First-principles data

compound; symmetry; case; method; remark; result
normal Si–Si bond in the vicinity of the Si(001)-SiO₂ interface (model no. 3); -; 1.6 Å into the Si from interface 1, total charge 0, reaction: Si-Si + H2S → Si-SH + H-Si; r2SCAN + transition-state theory with a kT/h prefactor; "one path at one site in one model; an end point may not be fully relaxed; more than one step, with one saddle converged; not checked against measurements"; "log10(k_forward [s⁻¹]), ZPE included, at 125 °C -12.6; log10(k_forward [s⁻¹]), ZPE included, at 400 °C -1.9"
ZrN (zirconium nitride); Fm3̄m; Hf substitutional on Zr (Hf_Zr), chemical potentials bounded by the elemental phases or spontaneous vacancy formation, competing compounds not considered; r2SCAN; not checked against measurements; "heat of solution of bulk hafnium at the Zr-rich limit -0.32 eV; heat of solution of bulk hafnium at the N-rich limit -2.54 eV"
the gas-phase dissociative electron attachment e⁻ + TeMe(NiPr2) → Te(NiPr2) + CH3⁻; -; -; ωB97M-V//ωB97X-D3(BJ); not checked against measurements; thermochemical reaction threshold ΔE(0 K) 2.00 eV
reactant complex of the gas-phase ligand exchange NiCp(NO) + AlCl3 → NiCl(NO) + AlCpCl2; -; singlet state; ωB97X-D3(BJ); spin-contaminated; "Al–C distance (bond formed in the reaction) 4.76 Å; MBO of the Al–C bond that forms in the reaction 0.00"